Computed values

## CePt2Zn3 (P6/mmm), -2% biaxial strain in the (0001) plane
PBEsol results
mean atomic volume: 16.8 A^3/atom